compound & space group & case & theory & substitution energy [eV] \\
\hline
Ca2Pt4GaSi3 & C222 & As substituting for Si (5-fold site), 1 in 9 & DFT (PBEsol) & 0.55 \\
Y$_2$CuZnAs$_2$O$_2$ & P$\bar{4}$m2, No. 115 & substitutional aluminum impurity at the zinc site (Al$_\text{Zn}$), 1 in every 4 substituted & PET-MAD-S 1.6 (machine-learned potential) & -0.83 \\
TaPd$_2$ & Immm, No. 71 & substitutional antimony impurity at the palladium site (Sb$_\text{Pd}$), 1 in every 18 substituted & DFT (PBEsol) & 0.73 \\
CaGa$_4$O$_7$ & C2/c, No. 15 & substitutional indium impurity at the gallium site (In$_\text{Ga}$) (site 2 of 2), 1 in every 8 substituted & DFT (r2SCAN) & 1.42 \\
TiIr$_3$O$_8$ & R$\bar{3}$, No. 148 & substitutional chlorine impurity at the oxygen site (Cl$_\text{O}$) (next to 3 Ir), 1 in every 16 substituted & SevenNet-l3i5 (machine-learned potential) & 2.17 \\
ZnSe & P42/mnm & P substituting for Se, 1 in 16 & PET-OMAD-S (machine-learned potential) & 1.48 \\
Si$_6$Ge$_5$Sn & Pm, No. 6 & substitutional aluminum impurity at the silicon site (Al$_\text{Si}$) (site 4 of 6), 1 in every 24 substituted & SevenNet-0 (machine-learned potential) & 0.20 \\
Ti5In3 & P63/mcm & Pb substituting for In, 1 in 12 & MACE-MPA-0 (machine-learned potential) & 0.06 \\